First-principles data

1T-SnSe$_2$, 2D sheet, 2 ML
functional: DFT (PBE)
calculated smallest valence-to-conduction band gap at the same k-point: 0.929 eV
lab value: bulk SnSe2 (CdI2 type, P-3m1): smallest direct gap 1.62 eV (single crystal, 300 K, forbidden direct transitions, optical absorption edge)